Computed values

Crystal	Theory	Remark	Thermochemical threshold energy at 0 K [eV]
gas-phase electron-impact dissociative ionization RuCl2(OH) + e⁻ → OH⁺ + RuCl2 + 2e⁻	B2GP-PLYP-D3(BJ)//ωB97X-D3(BJ)	not checked against measurements; a ground state's spin is unsure	15.40
reaction SiO(OH)(g) + e⁻ → Si(OH)⁺(g) + O(g) + 2e⁻	CCSD(T)//ωB97X-D3(BJ)	not checked against measurements	12.28
Cl⁻ formation from gaseous TaFCl3 by electron-induced ion-pair dissociation, leaving TaFCl2⁺	r²SCAN-D4//ωB97X-D3(BJ)	not checked against measurements	8.48
gas-phase dissociative ionization e⁻ + SiMe3F → SiMe3 + F⁺ + 2 e⁻	CCSD(T)//ωB97X-D3(BJ)	not checked against measurements	24.22